compound & case & functional & remark & result \\
\hline
F_i at the Al(001)/Ge(001) interface & impurity sheet density 1.55×10¹⁴ cm⁻² & HSE06 & another sort of site lies lower; a lone dopant may differ; an idealized interface; the same calculation in r2SCAN failed its lab check & impurity energy in bulk aluminum relative to bulk germanium -0.95 eV; ΔSBH for electrons (doped − undoped) 0.02 eV \\
Cl interstitial at the Ti5Si3/Si0.5Ge0.5 interface with Ti5Si3(0001) ∥ Si0.5Ge0.5(111) & impurity sheet density 1.88×10¹⁴ cm⁻² & r2SCAN & the contact is strongly strained; a lone dopant may differ; an idealized interface; this method failed its lab check & impurity transfer energy from bulk Si0.5Ge0.5 to bulk Ti5Si3 -4.16 eV \\
Bi_(Ge,Si) at the C49-TiSi2(010)/Si0.5Ge0.5(001) interface & impurity sheet density 1.62×10¹⁴ cm⁻² & r2SCAN & the reference site may not be converged; a lone dopant may differ; an idealized interface; this method failed its lab check & partition energy between C49-TiSi2 and Si0.5Ge0.5 (E in C49-TiSi2 minus E in Si0.5Ge0.5) 1.42 eV \\